First-principles data

formula	space group	theory	result
BaO₉V₄	No. 13	Boltzmann equation in r2SCAN+U	share of the lattice thermal conductivity that is tunnelling between modes at 300 K by the Boltzmann equation in r2SCAN+U 11.67 %; mean width of the phonons, as a share of their frequency, at 300 K by the Boltzmann equation in r2SCAN+U 1.83 %
La₂NiO₆Ti	No. 14	Boltzmann equation in r2SCAN+U	share of the lattice thermal conductivity that is tunnelling between modes at 300 K by the Boltzmann equation in r2SCAN+U 11.00 %; mean width of the phonons, as a share of their frequency, in r2SCAN+U at 300 K 2.9 %
FeO₆Sn₂Zn	No. 1	Boltzmann equation in r2SCAN+U	share of the lattice thermal conductivity that is tunnelling between modes at 300 K by the Boltzmann equation in r2SCAN+U 4.64 %; mean width of the phonons, as a share of their frequency, in r2SCAN+U at 300 K 2.2 %
zinc germanate	No. 74	Boltzmann equation in r2SCAN+U	share of the lattice thermal conductivity that is tunnelling between modes at 300 K by the Boltzmann equation in r2SCAN+U 3.81 %; ratio of the best direction's lattice thermal conductivity to the worst's at 300 K by the Boltzmann equation in r2SCAN+U 1.21; lattice thermal conductivity in its worst direction at 300 K by the Boltzmann equation in r2SCAN+U 11.30 W/(m K); mean width of the phonons, as a share of their frequency, at 300 K by the Boltzmann equation in r2SCAN+U 2.04 %; mean lattice thermal conductivity at 300 K by the Boltzmann equation in r2SCAN+U 12.12 W/(m K); mean lattice thermal conductivity in r2SCAN+U at 300 K in grains of 50 nm 5.4 W/(m K)
Fe7O4(PO4)4	P-1	Boltzmann equation in r2SCAN+U	share of the lattice thermal conductivity that is tunnelling between modes at 300 K by the Boltzmann equation in r2SCAN+U 23.52 %; mean width of the phonons, as a share of their frequency, in r2SCAN+U at 300 K 3.1 %
LiNiO₄Sn	No. 74	Boltzmann equation in r2SCAN+U	share of the lattice thermal conductivity that is tunnelling between modes at 300 K by the Boltzmann equation in r2SCAN+U 3.49 %; mean width of the phonons, as a share of their frequency, at 300 K by the Boltzmann equation in r2SCAN+U 2.35 %
Cu₃O₁₄V₄Zn	No. 1	Boltzmann equation in r2SCAN+U	share of the lattice thermal conductivity that is tunnelling between modes at 300 K by the Boltzmann equation in r2SCAN+U 43.00 %; mean width of the phonons, as a share of their frequency, in r2SCAN+U at 300 K 5.7 %
Fe₁₃O₁₅	No. 2	Boltzmann equation in r2SCAN+U	share of the lattice thermal conductivity that is tunnelling between modes at 300 K by the Boltzmann equation in r2SCAN+U 19.91 %; mean width of the phonons, as a share of their frequency, at 300 K by the Boltzmann equation in r2SCAN+U 3.35 %
Lu2NiMnO6	P21/c	Boltzmann equation in r2SCAN+U	share of the lattice thermal conductivity that is tunnelling between modes at 300 K by the Boltzmann equation in r2SCAN+U 5.82 %; mean width of the phonons, as a share of their frequency, at 300 K by the Boltzmann equation in r2SCAN+U 1.76 %
As₂MnO₆	No. 162	Boltzmann equation in r2SCAN+U	share of the lattice thermal conductivity that is tunnelling between modes at 300 K by the Boltzmann equation in r2SCAN+U 1.99 %; mean width of the phonons, as a share of their frequency, at 300 K by the Boltzmann equation in r2SCAN+U 1.02 %
Mg3NiO4	Pm-3m	Boltzmann equation in r2SCAN+U	share of the lattice thermal conductivity that is tunnelling between modes at 300 K by the Boltzmann equation in r2SCAN+U 2.00 %; mean width of the phonons, as a share of their frequency, in r2SCAN+U at 300 K 0.9 %
VOF	Pmn21	Boltzmann equation in r2SCAN+U	share of the lattice thermal conductivity that is tunnelling between modes at 300 K by the Boltzmann equation in r2SCAN+U 6.00 %; mean width of the phonons, as a share of their frequency, at 300 K by the Boltzmann equation in r2SCAN+U 1.50 %